Simulation summary

ωB97M-V//ωB97X-D3(BJ) run on unimolecular decomposition InHFCl⁻ → H⁻ + InFCl in vacuum (remark: not checked against measurements) finished: dissociation energy at 0 K = 3.76 eV